Computed values

r2SCAN meta-GGA run on Ti4AlC2Sb (P-6m2) finished: incompressibility = 145 GPa
r2SCAN meta-GGA run on Cu2ZnSiSe2S2 (#5) finished: incompressibility = 80 GPa
r²SCAN+rVV10 run on Cu2CrS4 (#111) finished: incompressibility = 33 GPa
r2SCAN meta-GGA run on SrRh4P3 (#123) finished: incompressibility = 124 GPa
r²SCAN+rVV10 run on C20H10CoN12 (#2) finished: incompressibility = 15 GPa
r²SCAN+rVV10 run on LaBi3Se6 (P21/m) finished: incompressibility = 40 GPa
r2SCAN meta-GGA run on ScZrIr2 (P4/mmm) finished: incompressibility = 183 GPa
r2SCAN meta-GGA run on Hf4In2BN (P-3m1) finished: incompressibility = 130 GPa
r2SCAN meta-GGA run on Fe3Co (#123) finished: incompressibility = 198 GPa
r2SCAN meta-GGA run on Sc4Pt3Zn (#166) finished: incompressibility = 130 GPa
r2SCAN meta-GGA run on LiTaO3 (P-1) finished: incompressibility = 78 GPa [expt.: LiTaO3 (R3c): bulk modulus = 124.6 GPa (single crystal, 298 K, constant E, Reuss value from measured single-crystal elastic constants)]
r²SCAN+rVV10 run on C18H20N4 (P-1) finished: incompressibility = 11 GPa